Computed values

Calculations on Ti2Ga3B [Imm2] with DFT (r2SCAN) (remark: doubtful: the cell and its end members may not have kept one structure) yield a mixing enthalpy with respect to P6/mmm TiB2 and P6/mmm TiGa2 of 300.7 meV atom⁻¹.